First-principles data

[HISS] interstitial H near the interface of amorphous ZrO2 on amorphous Al2O3, 0.3 Å into the amorphous Al2O3 from interface 2, bonded to 1 O at charge +1, bonded to 2 Zr at charge -1 (remark: one site in one model; its depth differs with its charge; the same calculation in HSE06 missed its lab check): transition level above valence band of amorphous ZrO2 (+1/-1) = 4.17 eV